CH₄LaNaO₇P₂ (space group P2₁/c) | r2SCAN+rVV10 shifted to the HSE06 gap | refractive index at long wavelengths 1.67 | electronic permittivity 2.78 | refractive index at 589 nm 1.68 | birefringence at long wavelengths 0.030 | birefringence at 589 nm 0.032 | Abbe number 68
ZnPdO₃ (space group R3̄) | r2SCAN shifted to the HSE06 gap | refractive index at long wavelengths 2.76 | electronic permittivity 7.60 | refractive index at 589 nm 3.02 | birefringence at long wavelengths 0.073 | birefringence at 589 nm 0.070 | Abbe number 7.4
C₃₂H₃₀O₈S₂ (space group P1̄) | r2SCAN+rVV10 shifted to the HSE06 gap | refractive index at long wavelengths 2.00 | electronic permittivity 3.98 | refractive index at 589 nm 1.98 | birefringence at long wavelengths 0.645 | birefringence at 589 nm 1.024 | onset of direct absorption at 1 per μm 1.16 eV
RbAuBr₆ (space group P1̄) | r2SCAN+rVV10 shifted to the HSE06 gap | refractive index at long wavelengths 2.24 | electronic permittivity 5.00 | refractive index at 589 nm 2.53 | birefringence at long wavelengths 0.288 | birefringence at 589 nm 0.364 | onset of direct absorption at 1 per μm 2.38 eV
BaLaAuSe2S (space group Cmcm) | r2SCAN+rVV10 shifted to the HSE06 gap | refractive index at long wavelengths 2.64 | electronic permittivity 6.99 | refractive index at 589 nm 2.90 | birefringence at long wavelengths 0.052 | birefringence at 589 nm 0.078 | onset of direct absorption at 1 per μm 2.45 eV
Nb(AsF6)F4 (space group P-1) | r2SCAN+rVV10 shifted to the HSE06 gap | refractive index at long wavelengths 1.50 | electronic permittivity 2.25 | refractive index at 589 nm 1.51 | birefringence at long wavelengths 0.038 | birefringence at 589 nm 0.040 | Abbe number 66
CsNiCoCl₆ (space group P312) | r2SCAN+U+rVV10 shifted to the HSE06 gap | refractive index at long wavelengths 1.84 | electronic permittivity 3.38 | refractive index at 589 nm 1.91 | birefringence at long wavelengths 0.043 | birefringence at 589 nm 0.061 | Abbe number 14
Mg₂SeBr₂ (space group R3̄m) | r2SCAN+rVV10 shifted to the HSE06 gap | refractive index at long wavelengths 2.05 | electronic permittivity 4.20 | refractive index at 589 nm 2.11 | birefringence at long wavelengths 0.037 | birefringence at 589 nm 0.047 | Abbe number 25
RbZnBP₂O₈ (space group P1̄) | r2SCAN shifted to the HSE06 gap | refractive index at long wavelengths 1.56 | electronic permittivity 2.42 | refractive index at 589 nm 1.56 | birefringence at long wavelengths 0.011 | birefringence at 589 nm 0.011 | Abbe number 85
CsSrCuF₆ (space group Imma) | r2SCAN shifted to the HSE06 gap | refractive index at long wavelengths 1.57 | electronic permittivity 2.48 | refractive index at 589 nm 1.61 | birefringence at long wavelengths 0.045 | birefringence at 589 nm 0.063 | Abbe number 20
CaRhRuO₆ (space group P3̄1c) | r2SCAN shifted to the HSE06 gap | refractive index at long wavelengths 3.31 | electronic permittivity 10.9 | refractive index at 589 nm 2.36 | birefringence at long wavelengths 1.046 | birefringence at 589 nm 1.902 | onset of direct absorption at 1 per μm 1.28 eV
C₁₀H₁₂ClNO (space group P1̄) | r2SCAN+rVV10 shifted to the HSE06 gap | refractive index at long wavelengths 1.73 | electronic permittivity 3.01 | refractive index at 589 nm 1.77 | birefringence at long wavelengths 0.287 | birefringence at 589 nm 0.325 | Abbe number 26